Computed values

With r2SCAN+rVV10 on rev-vdW-DF2 geometries, we obtain for an ordered monolayer of C6H6O (R-OH → RO* + H*, R = phenyl, H* on a surface anion) on adsorbate-free monoclinic ZrO₂(001) surface (remark: this kind of calculation missed its lab check) a packing density with the lowest energy per molecule (out of 2.48 and 3.73) of 2.48 molecules/nm².

With rev-vdW-DF2, we obtain for an ordered monolayer of the carboxylic acid C8H8O2 (R-COOH → RCOO* + ½ H2, R = benzyl) on clean RuAl(110) surface (remark: this kind of calculation missed its lab check; r2SCAN+rVV10's magnetism here may be an artefact; at one density or more, a ring has leant over, and binds through its carbons) a packing density with the lowest energy per molecule (out of 3.19 and 3.99) of 3.19 molecules/nm².

Calculations on an ordered monolayer of the silanetriol C11H24O3Si (O-H* + R-Si(OH)3 → O-Si(OH)2R* + H2O, R = undec-10-enyl) on 4H-polytype SiC(0001) with every topmost Si atom bearing one OH with BEEF-vdW on rev-vdW-DF2 geometries (remark: this kind of calculation missed its lab check; on the hexagonally stacked one of this polytype's two terraces; the silanes aren't cross-linked) yield a packing density with the lowest energy per molecule (out of 3.49, 4.07 and 4.88) of 3.49 molecules/nm².

Calculations on an ordered monolayer of the carboxylic acid C12H22O2 (R-COOH → RCOO* + H*, R = undec-10-enyl, H* on a surface anion) on adsorbate-free monoclinic HfO₂(001) surface with r2SCAN+rVV10 on rev-vdW-DF2 geometries (remark: this kind of calculation missed its lab check; at one density or more, includes a rearrangement of the surface) yield a packing density with the lowest energy per molecule (out of 2.53 and 3.79) of 2.53 molecules/nm².

Calculations on an ordered monolayer of the carboxylic acid C12H24O3 (R-COOH → RCOO* + ½ H2, R = 11-hydroxyundecyl) on clean Pt(111) with BEEF-vdW on rev-vdW-DF2 geometries (remark: this kind of calculation missed its lab check) yield a packing density with the lowest energy per molecule (out of 3.75, 4.28 and 5) of 3.75 molecules/nm².

Calculations on an ordered monolayer of the sulfonic acid C6H6O3S (R-SO3H → RSO3* + H*, R = phenyl, H* on a surface anion) on uncovered (110) surface of SnO₂ with the rutile structure with optB88-vdW on rev-vdW-DF2 geometries (remark: this kind of calculation missed its lab check; sensitive to the slab's thickness; at one density or more, not every molecule is bonded to the surface) yield a packing density with the lowest energy per molecule (out of 2.33, 3.11 and 4.66) of 2.33 molecules/nm².

Calculations on an ordered monolayer of the thiol C11H24OS (R-SH → RS* + H*, R = 11-hydroxyundecyl, H* on a surface anion) on clean GaN(10-10) surface with rev-vdW-DF2 (remark: this kind of calculation missed its lab check) yield a packing density with the lowest energy per molecule (out of 2.43, 3.04 and 4.06) of 4.06 molecules/nm².

Calculations on an ordered monolayer of the phosphonic acid C11H26NO3P (R-PO(OH)2 → RPO3H* + ½ H2, R = 11-aminoundecyl) on clean W(110) with BEEF-vdW on rev-vdW-DF2 geometries (remark: this kind of calculation missed its lab check) yield a packing density with the lowest energy per molecule (out of 3.54, 4.04 and 4.72) of 4.72 molecules/nm².

Calculations on an ordered monolayer of the amine C4H11N (R-NH2 → RNH2*, R = butyl) on β-Mo₂N, clean (001) surface with BEEF-vdW on rev-vdW-DF2 geometries (remark: this kind of calculation missed its lab check; r2SCAN+rVV10's magnetism here may be an artefact) yield a packing density with the lowest energy per molecule (out of 3.69 and 5.54) of 3.69 molecules/nm².

Calculations on an ordered monolayer of the thiol C18H38S (R-SH → RS* + H*, R = octadecyl, H* on a surface anion) on bare β-Ga2O3(010) with r2SCAN+rVV10 on rev-vdW-DF2 geometries (remark: this kind of calculation missed its lab check; at one density or more, includes a rearrangement of the surface) yield a packing density with the lowest energy per molecule (out of 1.46, 2.91 and 4.37) of 1.46 molecules/nm².

With optB88-vdW on rev-vdW-DF2 geometries, we obtain for an ordered monolayer of the alkene C6H12 (C-H* + R-CH=CH2 → C-CH2CH2R*, R = butyl) on H-saturated diamond(111) with a single H bonded to each surface C atom (remark: this kind of calculation missed its lab check) a packing density with the lowest energy per molecule (out of 3.65, 4.56 and 5.21) of 4.56 molecules/nm².

With optB88-vdW on rev-vdW-DF2 geometries, we obtain for an ordered monolayer of the phosphonic acid C6H7O3P (R-PO(OH)2 → RPO3H* + ½ H2, R = phenyl) on bare Nb(110) (remark: this kind of calculation missed its lab check; at one density or more, a packing that reacted further is lower, so the layer may not last; at one density or more, a ring has leant over, and binds through its carbons; at one density or more, a proton has passed between the heads, so the equation gives their average form) a packing density with the lowest energy per molecule (out of 3.72, 4.34 and 5.21) of 3.72 molecules/nm².

With optB88-vdW on rev-vdW-DF2 geometries, we obtain for an ordered monolayer of the thiol C12H26S (R-SH → RS* + ½ H2, R = dodecyl) on bare tetragonal W2N(001), of the β-Mo2N type (remark: this kind of calculation missed its lab check) a packing density with the lowest energy per molecule (out of 3.64 and 5.46) of 5.46 molecules/nm².

Calculations on an ordered monolayer of the phosphonic acid C6H7O3P (R-PO(OH)2 → RPO3H* + ½ H2, R = phenyl) on clean Cu(110) with BEEF-vdW on rev-vdW-DF2 geometries (remark: this kind of calculation missed its lab check; at one density or more, a proton has passed between the heads, so the equation gives their average form) yield a packing density with the lowest energy per molecule (out of 3.19, 3.72 and 4.46) of 3.72 molecules/nm².

Calculations on an ordered monolayer of the thiol C18H38S (R-SH → RS* + ½ H2, R = octadecyl) on bare CoSi2(111), ending in a Si-Co-Si trilayer with BEEF-vdW on rev-vdW-DF2 geometries (remark: this kind of calculation missed its lab check) yield a packing density with the lowest energy per molecule (out of 3.28, 4.1 and 5.47) of 3.28 molecules/nm².

With rev-vdW-DF2, we obtain for an ordered monolayer of the alkyne C14H26 (R-C≡CH → RCC* + ½ H2, R = dodecyl) on clean Ag(111) (remark: this kind of calculation missed its lab check) a packing density with the lowest energy per molecule (out of 3.97, 4.63 and 5.56) of 4.63 molecules/nm².

Calculations on an ordered monolayer of the thiol C6H6S (R-SH → RS* + ½ H2, R = phenyl) on clean Ir(111) with BEEF-vdW on rev-vdW-DF2 geometries (remark: this kind of calculation missed its lab check) yield a packing density with the lowest energy per molecule (out of 3.93, 4.49 and 5.24) of 3.93 molecules/nm².